Calculated properties

HSE06 ΔSCF on r2SCAN+rVV10 geometries predicts that a surface Hf atom (bonded to 5 O, and to F and C of the adsorbate; 1.4 Å below the adsorbate-free surface's top heavy atom) beside reacted hexafluorobutadiene (split into C4F4 (on Hf and O) and 2 × F (on Hf)) on bare monoclinic HfO2(001) (coverage 0.95 per nm²) (remark: its lab check passed, but had no case like this; the surface is metastable, as it has a lower form; its calibration, in a metal, may not carry over; other products may be lower; less sure for a transition metal in a compound) has a Hf 4f7/2 binding energy (referenced to the vacuum level of the adsorbate-free surface, calibrated to one measured line) of 22.40 eV.